At the r2SCAN+rVV10 with HSE06 band edges level, cubic Cu3TaS4 (100) covered by monoclinic Bi2O3 (10-1) shows a valence-band edge of the film above that of the substrate of -0.701 eV and a conduction-band edge of the film above that of the substrate of -0.488 eV.
According to r2SCAN+rVV10 with HSE06 band edges, Fddd Ag2SO4(011) on R3m BaTiO3(11-20) has a valence-band edge of the film above that of the substrate of -0.330 eV and a conduction-band edge of the film above that of the substrate of -0.834 eV.
According to r2SCAN+rVV10 with HSE06 band edges, hexagonal BeO (10-10) covered by tetragonal InGaSb2 (100) [zincblende (110)] has a valence-band edge of the film above that of the substrate of 4.35 eV and a conduction-band edge of the film above that of the substrate of -5.14 eV.
According to r2SCAN+rVV10 with HSE06 band edges, monoclinic Rb2PaF7 (001) covered by monoclinic InNbO4 (11-1) has a valence-band edge of the film above that of the substrate of 1.83 eV and a conduction-band edge of the film above that of the substrate of 0.778 eV.
At the r2SCAN+rVV10 with HSE06 band edges level, C2/m As2Te3(100) on I4/mmm Sr3Ti2O7(001) shows a valence-band edge of the film above that of the substrate of 0.505 eV and a conduction-band edge of the film above that of the substrate of -2.28 eV.
At the r2SCAN+rVV10 with HSE06 band edges level, cubic Si (100) covered by orthorhombic InPO4 (011) shows a valence-band edge of the film above that of the substrate of -3.08 eV and a conduction-band edge of the film above that of the substrate of 0.332 eV.
At the r2SCAN+rVV10 with HSE06 band edges level, cubic SrTiO3 (110) covered by orthorhombic InS (100) shows a valence-band edge of the film above that of the substrate of 0.923 eV and a conduction-band edge of the film above that of the substrate of -0.525 eV.
At the r2SCAN+rVV10 with HSE06 band edges level, orthorhombic Rb2Se3 (110) covered by orthorhombic K2Se3 (110) shows a valence-band edge of the film above that of the substrate of -0.0554 eV and a conduction-band edge of the film above that of the substrate of -0.116 eV.